- tetragonal Ti2CO(110) slab in I4_1/amd, No. 141, film thickness 6.0 Å: vdW-DF2 (remark: doubtful: it includes the strain energy of another functional's geometry) specific surface energy 2.53 J/m2
- TaRhSi in Pnma, Nb substituting for Ta, 1 in 8: r2SCAN lattice parameter a 6.381 Å, b-axis length 3.741 Å, unit-cell edge length c 7.293 Å, mean dopant–neighbour distance over the 15 closest atoms 2.942 Å, relative change in mean atomic volume 0.126 %
- monoclinic TiWO3(001) slab in C2/m, No. 12, film thickness 13.3 Å: HSE06 (remark: doubtful: it includes the strain energy of another functional's geometry) specific surface energy 0.89 J/m2
- orthorhombic Yb3Co(100) slab in Pnma, No. 62, film thickness 10.7 Å: HSE06 calculated bandgap 0.00 eV
- HfGeN2O in Cc, (010) surface, 12.3 Å film: HSE06 calculated minimum direct energy gap 2.982 eV
- tetragonal Sr2Pt4AlSi3 in P-4m2, No. 115, neutral vacant platinum site (Va_Pt) (site 1 of 3), 30-atom host supercell, chemical potentials taken from the elemental phases: PBEsol formation enthalpy 1.91 eV
- tetragonal ZrTa2Al4 in I4/mmm, No. 139, neutral vacant tantalum site (Va_Ta), 28-atom host supercell, chemical potentials taken from the elemental phases: PBEsol formation enthalpy 2.60 eV
- rhombohedral Sr2CuO2Br in R-3m, No. 166: HSEsol calculated bandgap 4.05 eV
- α-PbO in P4/nmm, Cd substituting for Pb, 1 in 16: r2SCAN (remark: doubtful: it includes the strain energy of another functional's geometry) substitution energy E_sub 0.89 eV
- hexagonal CsMnBr3 in P6_3/mmc, No. 194, neutral vacant manganese site (Va_Mn), 30-site supercell: PBEsol (remark: not the ground state) total magnetic moment per cell 23 μB, maximum local spin moment 4.337 μB
- hexagonal Sc2Co3Ge in P6_3/mmc, No. 194: SevenNet-0 (machine-learned potential) G_VRH 45.36 GPa, aggregate Young's modulus Y (VRH) 121.5 GPa, C11 189.4 GPa, C12 91.47 GPa, C13 93.85 GPa, C33 201.9 GPa
- orthorhombic TaNbRu3 in Cmcm, No. 63: MACE-MPA-0 (machine-learned potential) E_form -0.18 eV atom⁻¹
- rhombohedral TiMoC(11-20) slab in R3m, No. 160, film thickness 4.5 Å: r2SCAN+SOC workfunction 3.54 eV
- monoclinic Fe4Pt2Pd2Ni in C2/m, No. 12: PBEsol (remark: without LO-TO splitting) highest optical phonon frequency at Γ 249 cm-1
- tetragonal Ti4TaFe5(110) slab in P4/mmm, No. 123, film thickness 6.2 Å: PBEsol specific surface energy 2.79 J/m2
- triclinic AuAg2In4 in P-1, No. 2: r2SCAN+D3(BJ)-ATM mean density of states in a window of roughly ±0.4 eV centred on EF 0.369 states/eV per atom